Simulation summary

According to HSE06 + spin-orbit coupling, HfPtGe [#62] has a thermoelectric power of the undoped crystal parallel to the c axis at 300 K of -11 uV/K, a thermoelectric power of the undoped crystal parallel to the c axis at 600 K of -21 uV/K and a thermoelectric power of the undoped crystal parallel to the c axis at 900 K of -36 uV/K.
According to HSE06 + spin-orbit coupling, Ba2Zn3As2O2 [#139] has an undoped Seebeck coefficient at 600 K of -355 uV/K and an undoped Seebeck coefficient at 900 K of -261 uV/K.
According to HSE06 + spin-orbit coupling, Hf2TiPd4As4 [#6] has a Seebeck coefficient along the most conductive principal axis at 300 K without doping of 3 uV/K, a Seebeck coefficient along the most conductive principal axis at 600 K without doping of 14 uV/K, a Seebeck coefficient along the most conductive principal axis at 900 K without doping of 23 uV/K, a Seebeck coefficient α without doping (second most conductive axis, T = 300 K) of 8 uV/K, a Seebeck coefficient α without doping (second most conductive axis, T = 600 K) of 10 uV/K and a Seebeck coefficient α without doping (second most conductive axis, T = 900 K) of 8 uV/K.
According to HSE06 + spin-orbit coupling, CuSnIrS4 [Imma] has an intrinsic Seebeck coefficient along the a axis at 900 K of -688 uV/K, an intrinsic b-axis thermopower at 900 K of -82 uV/K and a thermoelectric power of the undoped crystal parallel to the c axis at 900 K of -734 uV/K.